Calculated properties

dried non-crystalline SiO2 with strained, surface-exposed Si and free OH at an areal density of 1.4 nm⁻², C atom (in C4H10Al; bonded to 3 H and C; one of 2 alike) of reacted AlEt3 (split into C4H10Al (on O) and C2H5 (on Si)), θ = 0.69 nm⁻² | r²SCAN on r²SCAN+rVV10 geometries (remark: one small patch, and a learned potential made the glass; the surface is metastable, as it has a lower form; other products may be lower) | ground-state QTAIM charge of C 0.00 e | Bader charge on C in the core-hole state, including the charge of the hole -1.09 e | Bader electrons gained by the adsorbate upon core-hole creation (overestimates the charge transfer) 0.07 | highest minus lowest initial-state C 1s core-level shift (CLS) among like atoms 0.26 eV